Simulation summary

Task: estimate the HSE06 result for a neutral O-site vacancy in tetragonal americium oxychloride (No. 129) (24-atom supercell).
Answer: net spin magnetization integrated over the cell 50 Bohr magnetons and largest on-site spin moment 5.477 Bohr magnetons

Q: What does PBEsol give for a neutral In-site vacancy in cubic TmNi4In (No. 216) (24-atom supercell) (remark: doubtful)?
A: The DOS near EF (about ±0.4 eV) is 1.935 states/eV per atom and the net spin magnetization integrated over the cell is 7.419 Bohr magnetons.

Q: What does r2SCAN give for a Bi-for-Ti substitution in cubic Zr3TiO8 (No. 215) (sublattice concentration 1/4)?
A: The cell length a is 5.111 Å, the ⟨d⟩ from the doped site to its 4 NNs is 2.098 Å and the ΔV_atom/V_atom is 1.962 %.

Q: What does SOGGA give for tetragonal BaCuNiP4 (No. 119)?
A: The average volume per atom is 17 Å³/atom.

Task: estimate the PBEsol result for tetragonal ThCo2P2 (No. 129).
Answer: average volume per atom 14 Å³/atom

Task: estimate the MACE-MPA-0 (machine-learned potential) result for orthorhombic CuBiO3 (No. 62).
Answer: E_form -1.0 eV atom⁻¹

Task: estimate the r2SCAN+D3(BJ) result for the neutral Mg self-interstitial in orthorhombic MgCd2SnO4 (No. 38) (32-atom supercell).
Answer: maximum host-atom displacement Δr_max 0.831 Å

Q: What does PBEsol give for monoclinic Hf3PTe3(010) surface (No. 11) (3.8 Å thick)?
A: The DOS near EF (about ±0.2 eV) is 0.743 states/eV per atom.